{"formula": "bare Cu(111)", "case": "reaction [C4H3S]* + Ru(tmm)(CO)3 → [C4H3S]Ru(tmm)(CO)2* + CO (Ru(tmm)(CO)3 = tricarbonyl(trimethylenemethane)ruthenium) at a full inhibitor layer of thiophene (bound by thiophene → C4H3S* + ½ H2; 4.7 per nm²), less one molecule per cell,, 1.48 nm² cell, gas at 10 Pa", "xc": "transition-state theory on r2SCAN+rVV10", "remark": "not checked against measurements; an unconfirmed saddle; the separated products may be too high; with estimated vibrations", "lg(r_net / s⁻¹) per site, competing pathways excluded, T = 150 °C": -17.8, "lg(r_net / s⁻¹) per site, competing pathways excluded, T = 250 °C": -14.6, "lg(r_net / s⁻¹) per site, competing pathways excluded, T = 350 °C": -12.4}
{"formula": "pristine TiN(100)", "case": "reaction MoCl5 → MoCl4* + Cl* at a full inhibitor layer of phenylphosphonic acid (bound by PhPO3H2 → PC6H6O3* + ½ H2; 4.5 per nm²), less one molecule per cell,, at a gas pressure of 10 Pa, in a 1.78 nm² simulation cell", "xc": "transition-state theory on optB88-vdW//r2SCAN+rVV10", "remark": "not checked against measurements; a product has no bond to the surface, and might desorb; each molecule is taken to wait as the bound ion; from a constrained structure, not a true saddle; the adsorbed precursor is ionized, so this holds only at about one per cell; the product can fall back, so it assumes a further step that takes 1 s; the top may be a constrained point on the way into the layer; with estimated vibrations", "lg(r_net / s⁻¹) per site, competing pathways excluded, T = 250 °C": 1.0, "lg(r_net / s⁻¹) per site, competing pathways excluded, T = 400 °C": 0.3, "lg(r_net / s⁻¹) per site, competing pathways excluded, T = 550 °C": -1.7}
{"formula": "hydroxylated monoclinic ZrO2(-111), with 4.5 bridging OH per nm², carrying the product of O-H* + MoO2(acac)2 → O-MoO2(acac)* + Hacac", "case": "reaction MoO2(acac)* + H2 → (MoO2(acac)·H2)* (with its H-H bond parted), at a gas pressure of 10 Pa, in a 1.33 nm² simulation cell", "xc": "transition-state theory on HSE06-D3(BJ)//r2SCAN+rVV10", "remark": "not checked against measurements; a lower path may exist; its electronic state is in doubt; the product can fall back, so it assumes a further step that takes 1 s; with estimated vibrations", "lg(r_net / s⁻¹) per site, competing pathways excluded, T = 150 °C": -14.0, "lg(r_net / s⁻¹) per site, competing pathways excluded, T = 250 °C": -10.8, "lg(r_net / s⁻¹) per site, competing pathways excluded, T = 350 °C": -8.7, "lg(r_net / s⁻¹) per site, competing pathways excluded, T = 450 °C": -8.5}
{"formula": "bare Mo(110) surface", "case": "reaction Mo(CO)6 → Mo(CO)6* (between the inhibitors) at a full inhibitor layer of C6H6 (bound by C6H6 → C6H5* + ½ H2; 2.6 per nm²), at a gas pressure of 10 Pa, in a 1.54 nm² simulation cell", "xc": "transition-state theory on rev-vdW-DF2//r2SCAN+rVV10", "remark": "not checked against measurements; from a constrained structure, not a true saddle; the inhibitors move aside, over an unknown barrier; the top is only an upper limit; the top may be a constrained point on the way into the layer; with estimated vibrations", "lg(r_net / s⁻¹) per site, competing pathways excluded, T = 150 °C": -7.3, "lg(r_net / s⁻¹) per site, competing pathways excluded, T = 250 °C": -6.5, "lg(r_net / s⁻¹) per site, competing pathways excluded, T = 350 °C": -6.0}
{"formula": "non-crystalline HfO2 with 6.7 surface OH groups per square nanometer", "case": "reaction [C2H5O]* + Hf(MeCp)2Me(OMe) → Me* + [C2H5O]Hf(MeCp)2(OMe) (Hf(MeCp)2Me(OMe) = methoxo(methyl)bis(methylcyclopentadienyl)hafnium) at a full inhibitor layer of ethanol (bound by EtOH + OH* → C2H5O* + H2O; 5.9 per nm²), less one molecule per cell,, at a gas pressure of 10 Pa, in a 1.19 nm² simulation cell", "xc": "transition-state theory on r2SCAN+rVV10", "remark": "not checked against measurements; from a constrained structure, not a true saddle; one patch of a glass that a learned potential made; with estimated vibrations", "lg(r_net / s⁻¹) per site, competing pathways excluded, T = 150 °C": -26.9, "lg(r_net / s⁻¹) per site, competing pathways excluded, T = 250 °C": -22.5, "lg(r_net / s⁻¹) per site, competing pathways excluded, T = 350 °C": -19.6}
{"formula": "(0001) surface of wurtzite CoO bearing 5.7 bridging OH groups per square nanometre, representing cobalt native oxide", "case": "reaction C4H9S* + H2 → BuSH + H* at a full inhibitor layer of butanethiol (bound by BuSH + OH* → C4H9S* + H2O; 5.7 per nm²), at a gas pressure of 10 Pa, in a 1.40 nm² simulation cell", "xc": "transition-state theory on rev-vdW-DF2//r2SCAN+rVV10", "remark": "r2SCAN+rVV10 missed its lab check on layers' densities and losses; a higher saddle may lie on the way; an unconfirmed saddle; the reference surface relaxed to a lower form; the surface rearranged as it relaxed; this method nearly closes the oxide's gap", "lg(r_net / s⁻¹) per site, competing pathways excluded, T = 150 °C": -10.3, "lg(r_net / s⁻¹) per site, competing pathways excluded, T = 250 °C": -7.9, "lg(r_net / s⁻¹) per site, competing pathways excluded, T = 350 °C": -6.2, "lg(r_net / s⁻¹) per site, competing pathways excluded, T = 450 °C": -5.0}
{"formula": "(2×1)-reconstructed Si(100) with each dimer capped by one NH2 and one H (NH2 groups all on the same side of the row)", "case": "reaction Si-H* + Ru(tmm)(CO)3 → Si-Ru(CO)3(tmm·H)* (Ru(tmm)(CO)3 = tricarbonyl(trimethylenemethane)ruthenium), at a gas pressure of 10 Pa, in a 1.18 nm² simulation cell", "xc": "transition-state theory on rev-vdW-DF2//r2SCAN+rVV10", "remark": "this method missed its lab check on sticking probabilities; from a constrained structure, not a true saddle; the product can fall back, so it assumes a further step that takes 1 s; with estimated vibrations", "lg(r_net / s⁻¹) per site, competing pathways excluded, T = 150 °C": -16.0, "lg(r_net / s⁻¹) per site, competing pathways excluded, T = 250 °C": -13.2, "lg(r_net / s⁻¹) per site, competing pathways excluded, T = 350 °C": -11.4, "lg(r_net / s⁻¹) per site, competing pathways excluded, T = 450 °C": -11.4}
{"formula": "bare W(110) surface", "case": "reaction HfCl4 → HfCl3* + Cl* at a full inhibitor layer of benzoic acid (bound by PhCOOH → C7H5O2* + ½ H2; 2.0 per nm²), less one molecule per cell,, at a gas pressure of 10 Pa, in a 1.48 nm² simulation cell", "xc": "transition-state theory on r2SCAN+rVV10", "remark": "not checked against measurements; the product can fall back, so it assumes a further step that takes 1 s; with estimated vibrations", "lg(r_net / s⁻¹) per site, competing pathways excluded, T = 150 °C": -4.8, "lg(r_net / s⁻¹) per site, competing pathways excluded, T = 250 °C": -3.8, "lg(r_net / s⁻¹) per site, competing pathways excluded, T = 350 °C": -3.1}
{"formula": "bare Rh(111) surface", "case": "reaction Ru(EtCp)2 → C14H17Ru* + H* (by C-H scission; Ru(EtCp)2 = bis(ethylcyclopentadienyl)ruthenium) at a full inhibitor layer of (dimethylamino)trimethylsilane (bound by SiMe3(NMe2) → SiC5H14N* + ½ H2; 2.0 per nm²), less one molecule per cell,, at a gas pressure of 10 Pa, in a 0.99 nm² simulation cell", "xc": "transition-state theory on optB88-vdW//r2SCAN+rVV10", "remark": "not checked against measurements; assumes that the H is carried off; crowded by its periodic images; its electronic state is in doubt; r2SCAN+rVV10's magnetism here may be an artefact; with estimated vibrations", "lg(r_net / s⁻¹) per site, competing pathways excluded, T = 150 °C": 3.9, "lg(r_net / s⁻¹) per site, competing pathways excluded, T = 250 °C": 3.1, "lg(r_net / s⁻¹) per site, competing pathways excluded, T = 350 °C": 2.4}
{"formula": "non-crystalline SiO2 with 4.1 surface OH groups per square nanometer", "case": "reaction O-H* + Ru(EtCp)2 → O-Ru(EtCp)* + EtCpH (Ru(EtCp)2 = bis(ethylcyclopentadienyl)ruthenium) at a full inhibitor layer of benzoic acid (bound by PhCOOH + OH* → C7H5O2* + H2O; 3.4 per nm²), less one molecule per cell,, at a gas pressure of 10 Pa, in a 1.45 nm² simulation cell", "xc": "transition-state theory on rev-vdW-DF2//r2SCAN+rVV10", "remark": "not checked against measurements; one patch of a glass that a learned potential made; the slab has a lower form; with estimated vibrations", "lg(r_net / s⁻¹) per site, competing pathways excluded, T = 150 °C": -35.6, "lg(r_net / s⁻¹) per site, competing pathways excluded, T = 250 °C": -29.4, "lg(r_net / s⁻¹) per site, competing pathways excluded, T = 350 °C": -25.2}
{"formula": "Si0.5Ge0.5(100)-(2×1), with one Cl on each dimer atom", "case": "reaction GeCl4 → GeCl3* + Cl* (opening one of the surface's Si-Ge bonds), 1.22 nm² cell, gas at 10 Pa", "xc": "transition-state theory on rev-vdW-DF2//r2SCAN+rVV10", "remark": "this method missed its lab check on sticking probabilities; a lower path may exist; one random arrangement of the alloy; the product can fall back, so it assumes a further step that takes 1 s", "lg(r_net / s⁻¹) per site, competing pathways excluded, T = 150 °C": -27.5, "lg(r_net / s⁻¹) per site, competing pathways excluded, T = 250 °C": -22.2, "lg(r_net / s⁻¹) per site, competing pathways excluded, T = 350 °C": -19.1, "lg(r_net / s⁻¹) per site, competing pathways excluded, T = 450 °C": -18.1}
{"formula": "bare Ru(0001) surface", "case": "reaction Hf(MeCp)2Me2 → Hf(MeCp)Me2* + MeCp* (Hf(MeCp)2Me2 = dimethylbis(methylcyclopentadienyl)hafnium) at a full inhibitor layer of butanethiol (bound by BuSH → C4H9S* + ½ H2; 5.7 per nm²), less one molecule per cell,, at a gas pressure of 10 Pa, in a 1.57 nm² simulation cell", "xc": "transition-state theory on optB88-vdW//r2SCAN+rVV10", "remark": "not checked against measurements; from a constrained structure, not a true saddle; the final products' energy is unknown; with estimated vibrations", "lg(r_net / s⁻¹) per site, competing pathways excluded, T = 150 °C": -60.7, "lg(r_net / s⁻¹) per site, competing pathways excluded, T = 250 °C": -49.7, "lg(r_net / s⁻¹) per site, competing pathways excluded, T = 350 °C": -42.1}
{"formula": "hydroxyl-covered wurtzite ZnO(0001) (bridging OH coverage 5.6 nm⁻²)", "case": "reaction HfCl4 → HfCl3* + Cl* at a full inhibitor layer of butanethiol (bound by BuSH + OH* → C4H9S* + H2O; 5.5 per nm²), less one molecule per cell,, at a gas pressure of 10 Pa, in a 1.44 nm² simulation cell", "xc": "transition-state theory on rev-vdW-DF2//r2SCAN+rVV10", "remark": "not checked against measurements; from a constrained structure, not a true saddle; in the adsorbed product the ligand only bridges to the surface; other bonds change too; the polar slab has an unscreened field; the top may be a constrained point on the way into the layer; the top of the way in, as none of the reaction's own was located; with estimated vibrations", "lg(r_net / s⁻¹) per site, competing pathways excluded, T = 150 °C": -10.2, "lg(r_net / s⁻¹) per site, competing pathways excluded, T = 250 °C": -8.4, "lg(r_net / s⁻¹) per site, competing pathways excluded, T = 350 °C": -7.3}
{"formula": "pristine TiC(100)", "case": "reaction Ru(dmbd)(CO)3 → C9H9O3Ru* + H* (by C-H scission; Ru(dmbd)(CO)3 = tricarbonyl(2,3-dimethylbutadiene)ruthenium), at a gas pressure of 10 Pa, in a 1.21 nm² simulation cell", "xc": "transition-state theory on r2SCAN+rVV10", "remark": "this method missed its lab check on sticking probabilities; the product can fall back, so it assumes a further step that takes 1 s; with estimated vibrations", "lg(r_net / s⁻¹) per site, competing pathways excluded, T = 150 °C": -9.3, "lg(r_net / s⁻¹) per site, competing pathways excluded, T = 250 °C": -7.2, "lg(r_net / s⁻¹) per site, competing pathways excluded, T = 350 °C": -6.6, "lg(r_net / s⁻¹) per site, competing pathways excluded, T = 450 °C": -7.7}
{"formula": "non-crystalline Al2O3 with 7.2 surface OH groups per square nanometer", "case": "reaction GaCl3 → GaCl2* + Cl* at a full inhibitor layer of aniline (bound by aniline + OH* → C6H6N* + H2O; 4.5 per nm²), less one molecule per cell,, at a gas pressure of 10 Pa, in a 1.11 nm² simulation cell", "xc": "transition-state theory on r2SCAN+rVV10", "remark": "not checked against measurements; from a constrained structure, not a true saddle; one patch of a glass that a learned potential made; the product can fall back, so it assumes a further step that takes 1 s; the slab has a lower form; the top may be a constrained point on the way into the layer; with estimated vibrations", "lg(r_net / s⁻¹) per site, competing pathways excluded, T = 150 °C": 2.1, "lg(r_net / s⁻¹) per site, competing pathways excluded, T = 250 °C": -0.1, "lg(r_net / s⁻¹) per site, competing pathways excluded, T = 350 °C": -2.2}
{"formula": "non-crystalline InGaZnO4 with 6.9 surface OH groups per square nanometer", "case": "reaction [C6H6N]* + Ru(tmm)(CO)3 → [C6H6N]Ru(tmm)(CO)2* + CO (Ru(tmm)(CO)3 = tricarbonyl(trimethylenemethane)ruthenium) at a full inhibitor layer of aniline (bound by aniline + OH* → C6H6N* + H2O; 4.3 per nm²), less one molecule per cell,, at a gas pressure of 10 Pa, in a 1.16 nm² simulation cell", "xc": "transition-state theory on HSE06-D3(BJ)//r2SCAN+rVV10", "remark": "not checked against measurements; a higher saddle may lie on the way; a spectator ligand has slipped on or left its metal; one patch of a glass that a learned potential made; the slab has a lower form; with estimated vibrations", "lg(r_net / s⁻¹) per site, competing pathways excluded, T = 150 °C": -33.0, "lg(r_net / s⁻¹) per site, competing pathways excluded, T = 250 °C": -26.9, "lg(r_net / s⁻¹) per site, competing pathways excluded, T = 350 °C": -22.7}